Computed values

With revTPSS, we obtain for InGaN2 [P3m1] a volume of 13.7 Å³ per atom.